First-principles data

According to HSE06, hexagonal LuCuGe (lutetium copper germanide) (P63mc, No. 186) has a theoretical band gap of 0.00 eV.
At the PBEsol+DMFT level, TaNi4Ga (F-43m) shows a largest lasting moment of a d shell in the paramagnet of 0.093 μB, a largest instantaneous moment of a d shell of 1.035 μB and a mass enhancement of the quasiparticles of 1.320.
At the TM level, Bi2Te3-type indium(III) telluride shows a density of states within about 0.2 eV of the Fermi level of 0.266 states/eV per atom.
At the vdW-DF3-opt2 level, tetragonal Na2CsNbO4 (sodium cesium niobium oxide) (I-42m, No. 121) shows a volume of 17.9 Å³/atom.
At the vdW-DF-cx level, cubic Sn3Ge5 (tin germanide) (P-43m, No. 215) shows a volume of 27.8 Å³/atom.
According to LAK, Mg5SSeTe3 (R3m) (remark: doubtful: it includes the strain energy of another functional's geometry) has an energy of formation of -1.15 eV/atom.
According to GGA-PBEsol, stannite Cu2CdSiTe4 (I-42m, No. 121) (biaxially strained by +1.5% in the (001) plane) has an energy relative to the unstrained cell of 2.380 meV/atom and a mean in-plane stress, positive in tension of 0.919 GPa.
At the MACE-MPA-0 (machine-learned potential) level, monoclinic Ag-Au-Sn compound Ag3Au2Sn (C2, No. 5) shows a transverse speed of sound in a polycrystal of 1.216 km/s and an elastic Debye temperature of 153.7 K.
At the LDA level, cadmium germanium phosphide chalcopyrite shows a theoretical band gap of 0.86 eV. Experimentally, it has a band gap of 1.8 eV (77 K, direct, E parallel c, photoluminescence).
At the PET-OMAD-S (machine-learned potential) level, rhombohedral Cd3HgSeTe3 (R3m, No. 160) shows an elastic constant C44 of 11.63 GPa, a Poisson's ratio (Hill average) of 0.353, a longitudinal speed of sound in a polycrystal of 3.085 km/s, a transverse speed of sound in a polycrystal of 1.468 km/s and an elastic Debye temperature of 153.7 K.
At the r²SCAN level, In3GaAs4 (P3m1) shows a lowest optical phonon at the zone centre (negative if imaginary) of 37.70 cm⁻¹, a mean lattice thermal conductivity at 300 K of 16.09 W/(m K), a lattice thermal conductivity across the c axis at 300 K of 16.45 W/(m K), a lattice thermal conductivity along the c axis at 300 K of 15.38 W/(m K) and a mean lattice thermal conductivity at 300 K with a single isotope of each element of 16.16 W/(m K). Experimentally, Ga0.25In0.75As (alloy, F-43m) has a thermal conductivity of 0.08 W/(cm K) (polycrystal, 300 K).
At the AM05 level, tetragonal V-Ru compound V2Ru3 (I4/mmm, No. 139) shows a density of states within about 0.2 eV of the Fermi level of 0.815 states/eV per atom.